Calculated properties

GeTi2SnO6 [P4/mmm, No. 123]; PBEsol (remark: doubtful); effective mass of electrons 0.62 m_0
MgGaAlSe4 [I-4, No. 82], pressurized to 2 GPa; LDA; effective mass of electrons 0.19 m_0
ZrSi2O6 [C222, No. 21]; PW91; effective mass of electrons 0.68 m_0
YInAlN3 [P3m1], -2% biaxial strain in the (0001) plane; r2SCAN; effective mass of electrons 0.46 m_0